Computed values

1. RaSe2 [C2/c, no. 15]: r²SCAN + spin-orbit coupling valence-band spin splitting 0.00 meV, k-linear spin-splitting coefficient of the valence band 0.00 eV Å, SOC-induced conduction-band spin splitting 0.00 meV, CB spin-splitting coefficient α 0.00 eV Å
2. ordered Ba0.8Sr0.2Br2 [I4/m, no. 87]: r²SCAN + spin-orbit coupling valence-band spin splitting 0.00 meV, k-linear spin-splitting coefficient of the valence band 0.00 eV Å, SOC-induced conduction-band spin splitting 0.00 meV, CB spin-splitting coefficient α 0.00 eV Å
3. BiKO2 [C2/c, no. 15]: r²SCAN + spin-orbit coupling valence-band spin splitting 0.00 meV, k-linear spin-splitting coefficient of the valence band 0.00 eV Å, SOC-induced conduction-band spin splitting 0.00 meV, CB spin-splitting coefficient α 0.00 eV Å
4. Ga5CuS8 [P-42m, no. 111]: r²SCAN + spin-orbit coupling valence-band spin splitting 0.00 meV, SOC-induced conduction-band spin splitting 0.00 meV
5. orthorhombic Ag2SO4 [Fddd, no. 70]: r²SCAN + spin-orbit coupling valence-band spin splitting 0.00 meV, k-linear spin-splitting coefficient of the valence band 0.00 eV Å, SOC-induced conduction-band spin splitting 0.00 meV, CB spin-splitting coefficient α 0.00 eV Å
6. ScAgRb2I6 [Fm-3m, no. 225]: r²SCAN + spin-orbit coupling valence-band spin splitting 0.00 meV, k-linear spin-splitting coefficient of the valence band 0.00 eV Å, SOC-induced conduction-band spin splitting 0.00 meV, CB spin-splitting coefficient α 0.00 eV Å
7. tetragonal TlSe [I4/mcm, no. 140]: r²SCAN + spin-orbit coupling valence-band spin splitting 0.00 meV, k-linear spin-splitting coefficient of the valence band 0.00 eV Å, SOC-induced conduction-band spin splitting 0.00 meV, CB spin-splitting coefficient α 0.00 eV Å
8. InPbF4 [P-1, no. 2]: r²SCAN + spin-orbit coupling valence-band spin splitting 0.00 meV, k-linear spin-splitting coefficient of the valence band 0.00 eV Å, SOC-induced conduction-band spin splitting 0.00 meV, CB spin-splitting coefficient α 0.00 eV Å
9. La3ScO6 [Cmc21]: r²SCAN + spin-orbit coupling valence-band spin splitting 6 meV, SOC-induced conduction-band spin splitting 0.00 meV
10. BaGeTe3 [C2/m, no. 12]: r²SCAN + spin-orbit coupling valence-band spin splitting 0.00 meV, k-linear spin-splitting coefficient of the valence band 0.00 eV Å, SOC-induced conduction-band spin splitting 0.00 meV, CB spin-splitting coefficient α 0.00 eV Å
11. ScAgLi2Br6 [R3, no. 146]: r²SCAN + spin-orbit coupling valence-band spin splitting 110 meV, SOC-induced conduction-band spin splitting 0.00 meV
12. AuPbAsO4 [P2/c, no. 13]: r²SCAN + spin-orbit coupling valence-band spin splitting 0.00 meV, k-linear spin-splitting coefficient of the valence band 0.00 eV Å, SOC-induced conduction-band spin splitting 0.00 meV, CB spin-splitting coefficient α 0.00 eV Å
13. CaAg2SnSe4 [I222]: r²SCAN + spin-orbit coupling valence-band spin splitting 0.00 meV, k-linear spin-splitting coefficient of the valence band 0.15 eV Å, SOC-induced conduction-band spin splitting 0.00 meV
14. Bi2HgK2Cs2 [R-3m, no. 166]: r²SCAN + spin-orbit coupling valence-band spin splitting 0.00 meV, k-linear spin-splitting coefficient of the valence band 0.00 eV Å, SOC-induced conduction-band spin splitting 0.00 meV, CB spin-splitting coefficient α 0.00 eV Å
15. GaHgTeCl [P3m1, no. 156]: r²SCAN + spin-orbit coupling valence-band spin splitting 2 meV, SOC-induced conduction-band spin splitting 75 meV
16. ZnCs2TeS [P2_1/m, no. 11]: r²SCAN + spin-orbit coupling valence-band spin splitting 0.00 meV, k-linear spin-splitting coefficient of the valence band 0.00 eV Å, SOC-induced conduction-band spin splitting 0.00 meV, CB spin-splitting coefficient α 0.00 eV Å